Computed values

Crystal	System	Theory	Remark	Maximum deposition temperature within the ALD window, scanned from 50 to 400 °C [°C]
thermal ALD of Rh on Rh(100) from Rh(MeCp)(chd), then O2, then H2	doses: 10 Pa for 2 s then 100 Pa for 10 s then 100 Pa for 10 s, with 5 s purges, chd: 1,3-cyclohexadiene	a mean-field microkinetic model on optB88-vdW//rev-vdW-DF2 (worse than guessing on published processes)	this model missed its lab check; the model has no sink for the precursor's carbon, so any that stays limits growth; no sign that the precursor is stable; saturation is unsure, as dense layers rebuild the surface; the window has gaps	400
Cu(111) surface under thermal ALD of Cu with [CuCl]3 and Zn(C2H5)2 supplied in turn	doses: 10 Pa for 2 s then 100 Pa for 10 s, with 5 s purges	a mean-field microkinetic model on rev-vdW-DF2 (worse than guessing on published processes)	this model missed its lab check; the window may not be saturated; growth may be false or begin too cold, as the functionals may put it too far downhill; the film may be impure; the window has gaps; near this end, growth that counts as self-limited may still rise with the dose	400
thermal TiSi2 ALD on Si-terminated C49-TiSi2(021) (a < c < b) using TiF4/SiH2I2 cycles	doses: 10 Pa for 2 s then 100 Pa for 10 s, with 5 s purges	a mean-field microkinetic model on optB88-vdW//rev-vdW-DF2 (worse than guessing on published processes)	this model missed its lab check; some by-products' volatility is assumed; a dose's limit may be the assumed depth at some temperatures; near this end, the outcome rests on a by-product's vapour pressure, which is very unsure	325
AB-type thermal ALD of Ru on Ru(10-11) (A = RuCp2, B = N2H4)	doses: 10 Pa for 2 s then 100 Pa for 10 s, with 5 s purges	a mean-field microkinetic model on r²SCAN+rVV10//rev-vdW-DF2 (worse than guessing on published processes)	this model missed its lab check; the model has no sink for the precursor's carbon, so any that stays limits growth; no sign that the precursor is stable	400